Formula & Symmetry & Functional & Formation energy [eV/atom] \\
\hline
KYTe$_{2}$ & No. 166 & PET-OMAD-S (machine-learned potential) & -1.40 \\